Simulation summary

DFT-HSE06 run on gallium monoarsenide (GaAs), interstitial tungsten (W_i) diffusion, 2+ charge state, unpaired electrons: 2 (remark: The search reached its limit of time before it had tried every likely hop, so a lower path is likelier than usual; If the spin changes on the way, to 4 unpaired electrons, the barrier in r2SCAN could be as low as 1.17 eV; If the spin changes on the way, to 4 unpaired electrons, the barrier in HSE06 could be as low as 1.24 eV) finished: migration energy (E_m) for three-dimensional transport = 1.50 eV
r2SCAN+rVV10 with HSE06 band edges run on SbAs3Se6 (space group P21/m), v_Sb defect, in the growth regime where the defect forms most readily finished: E_f(q = +1, E_F = E_VBM) = 0.44 eV, E_f(q = -1, E_F = E_VBM) = 1.11 eV, E_f(q = -3, E_F = E_VBM) = 1.53 eV